First-principles data

| crystal | symmetry | case | method | remark | ΔE_f [eV atom⁻¹] |
|---|---|---|---|---|---|
| Cd2SrK2S4 | C2/m | - | GGA-PBEsol | - | -1.2 |
| WNbSSe3 | P3m1 | - | rVV10 | - | -0.7 |
| Y4PNS2 | P2/m | - | vdW-DF | - | -2.1 |
| W2TiTa | Imm2 | - | MS2 | - | -0.1 |
| BiCu4In4Sb3 | P-43m | - | r2SCAN meta-GGA | - | 0.0 |
| ScZn2NO2 | Cmc21 | - | GGA-PBEsol | - | -1.6 |
| LaLuH4 | P4/mmm | 1 + 1 superlattice | GGA-PBEsol | - | -0.7 |
| PbCs2Cl4Br2 | I4/mmm | - | PET-MAD-S 1.6 (machine-learned potential) | - | -1.6 |
| HfPd2Al | I4/mmm | - | GGA-PBEsol | - | -0.8 |
| AgCo2Y | P4/mmm | - | WC | doubtful: it includes the strain energy of another functional's geometry | 0.2 |
| Ca2BaS3 | Immm | - | PET-OMat-S (machine-learned potential) | - | -2.0 |
| CdLiP | P63mc | - | optPBE-vdW | - | -0.4 |